Calculated properties

HfWC, (11-20) film, about 8 Å thick, with Ta for the outermost Hf by GGA-PBE => mean density of states in a window of roughly ±0.2 eV centred on EF 0.581 states/eV per atom